Simulation summary

When Cd4Mg2STe5 (#156) is calculated with r2SCAN meta-GGA, the calculated band gap Eg is 1.39 eV.
When Ba2Ga3Si (#187) is calculated with HSE06 hybrid DFT, the calculated band gap Eg is 0.00 eV.
When PN2F5 (#1) (at 3 GPa) is calculated with optB86b-vdW, the calculated band gap Eg is 7.25 eV.
We ran DSH on Hf2ZrSiO8 (#82) and found that its calculated band gap Eg is 7.12 eV.